Simulation summary

1. Ni$_{4}$TiZr$_{2}$Sb$_{4}$ in Pm: r²SCAN resistivity times mean free path along worst axis 223 ×10⁻¹⁶ Ω m²
2. BiCl3 in P-31m: HSE calculated band gap 3.93 eV
3. RbNpO2(NO3)3 in R-3c: r2SCAN+U sizes of spin moments (with spin-orbit coupling, Np) 0.73 μB, net spin moment (with spin-orbit coupling) 0.94 μB per formula unit
4. Nb$_{2}$SnBa$_{3}$O$_{9}$ in P-3m1: r2SCAN+SOC valence spin splitting 0.00 meV, valence spin splitting coefficient α 0.00 eV Å, conduction split off energy 0.091 eV, conduction spin splitting 0.00 meV, conduction spin splitting coefficient α 0.00 eV Å
5. Au$_{4}$Ca$_{4}$Ba$_{3}$ in Immm: r²SCAN nearest neighbours (Ca–Au) 3.07 Å, nearest neighbours (Ba–Au) 3.43 Å
6. C$_{16}$H$_{24}$CoN$_{6}$O$_{12}$ in P-1: r2SCAN+rVV10 electrons per atom (filled shells, N 2p) 3.3, band centre from the valence band top (filled shells, N 2p) -5.92 eV, electrons per atom (filled shells, H 1s) 0.6, band centre from the valence band top (filled shells, H 1s) -6.82 eV, electrons per atom (filled shells, Co 3d) 7.2, band centre from the valence band top (filled shells, Co 3d) -1.70 eV
7. SmPd2Si in Pnma: r²SCAN mean Bader charge (Sm) 1.61 e, mean Bader charge (Pd) -0.81 e, mean Bader charge (Si) 0.02 e
8. Ge3As2Te6 in R-3m: r2SCAN+rVV10 gap slope with pressure -69.3 meV/GPa, calculated gap slope with log volume 2.68 eV, calculated least direct gap slope with log volume 5.54 eV, hydrostatic bulk modulus 38.7 GPa
9. Mg2Ir3PtGe4 in P-4m2: r²SCAN states at the Fermi level 0.38 per eV per atom
10. GaTaO4 in C2/m: r²SCAN elastic constant (C46) -4.4 GPa
11. Y$_{4}$SnCBi in Cmcm: r²SCAN unscreened plasma energy of free electrons 2.34 eV, lowest plasmon 14.10 eV, sunlight absorbed by an opaque piece 58 %, daylight through a 10 nm film 33 %, width of hyperbolic range 0.00 eV, mean interband ε2 from 800 to 2500 nm 17
12. NbNaRb$_{2}$OF$_{5}$ in I4mm: r²SCAN mean Bader basin volume (Rb) 24.3 Å³, mean Bader basin volume (Na) 7.9 Å³, mean Bader basin volume (Nb) 10.7 Å³, mean Bader basin volume (O) 16.7 Å³, mean Bader basin volume (F) 15.4 Å³
13. PbBaCs$_{2}$Br$_{6}$ in P2$_{1}$/c: r2SCAN+rVV10 energy above hull 47 meV/atom, cohesive energy 3.46 eV/atom, density 4.37 g/cm³, formation energy with spin-orbit coupling -1.850 eV/atom
14. Ru$_{4}$MgSr$_{10}$O$_{20}$ in I4/m: r²SCAN (remark: With all its spins parallel, the crystal lies 35 meV per spin above this order in r2SCAN, which is far less than in the model. So its spins don't follow the model, and none of these values can be relied on) mean spins with what they induce (Ru) 2.21 μB
15. Cu$_{2}$Ni$_{9}$Y in P4/mbm: r²SCAN magnetisation 0.41 T, spin polarisation at Fermi level -42 %
16. CoLaC$_{2}$ in Cc: r²SCAN elastic constant (C11) 258 GPa, elastic constant (C12) 107 GPa, elastic constant (C13) 89.0 GPa, elastic constant (C22) 254 GPa, elastic constant (C23) 88.5 GPa, elastic constant (C33) 343 GPa